Computed values

crystal	symmetry	theory	result
Pd2AuHg	P4/mmm, no. 123	r²SCAN	density 15.04 g/cm³; cohesive energy 3.21 eV/atom; states at Fermi level 0.228 per eV per atom
ScHfCo2Si2	Pmn2_1, no. 31	r²SCAN	density 7.60 g/cm³; energy above competing phases -3 meV/atom; cohesive energy 5.66 eV/atom; states at Fermi level 0.22 per eV per atom
RbCd26S26F	Fm-3m	r2SCANh	density 5.83 g/cm³; energy above competing phases 127 meV/atom
KNaIr4Zn2Si4	Pmma, no. 51	r2SCAN+rVV10	density 8.22 g/cm³; energy above competing phases 84 meV/atom; cohesive energy 5.04 eV/atom; states at Fermi level 0.30 per eV per atom